PBEsol run on Ta₃Nb₃PN₅ in C2 finished: average bond length from P to its 6 closest atoms = 2.359 angstrom, average bond length from N to its 6 closest atoms = 2.262 angstrom
PBEsol run on MoP₂ in C2/m finished: average bond length from P to its 6 closest atoms = 2.512 angstrom